compound	symmetry	theory	ΔE to next VB (same spin) [eV]
green phase BaLu$_{2}$CuO$_{5}$	-	r2SCAN meta-GGA	0.00
Na$_{2}$Cu$_{2}$Si$_{4}$O$_{11}$·2H$_{2}$O	No. 2	r2SCAN meta-GGA	0.14
FrMn(SeO$_{4}$)$_{2}$	No. 12	r2SCAN+U	0.58
TlFeCl$_{3}$	No. 12	r2SCAN+U+rVV10	0.21
Ag$_{2}$F$_{5}$	No. 12	r2SCAN meta-GGA	0.02
CsMnTiOF5	Imma	r2SCAN+U	0.00
Mg$_{2}$Hg$_{2}$RuO$_{6}$	No. 12	r2SCAN meta-GGA	0.28
Li2ZnMnCl6	R3	r2SCAN+U	0.00
Bi$_{2}$PaMoO$_{8}$	No. 65	r2SCAN meta-GGA	0.95
Sr$_{3}$MnN$_{3}$	No. 63	r2SCAN meta-GGA	0.45
Li4Co3MnO8	P-1	r2SCAN+U	1.22
NaCu$_{2}$AuCl$_{8}$	No. 10	r2SCAN+rVV10	0.00